{"compound": "amorphous Al2O3/amorphous InGaZnO4 heterostructure", "system": "Zn atom (bonded to 3 O at 1.83 to 2.08 Å and 1 N at 2.02 Å; bonded to the added N; 0.2 Å into the amorphous InGaZnO4 from the interface) at N on O's site with added H (charge 0; 0.7 Å into the amorphous InGaZnO4 from the interface) in a stack", "method": "HSE06", "remark": "one small model of the interface; includes a wider rearrangement of the stack", "ground-state intrinsic atomic orbital charge q_IAO of Zn [e]": 1.53}